Task: estimate the r2SCAN meta-GGA result for Se(Cu) (site 1 of 2) in kesterite-type Cu2S4SnZn (sublattice concentration 1/8) (remark: doubtful: the moment doesn't fit the electron count, so bands are partly filled on this k-mesh).
Answer: total magnetization of the cell 0.865 μ_B and largest local spin magnetic moment μ_spin 0.228 μ_B

Task: estimate the PBEsol+U result for H8Mn4P4SO19 (P1) (remark: not the ground state).
Answer: largest local spin magnetic moment μ_spin 3.950 μ_B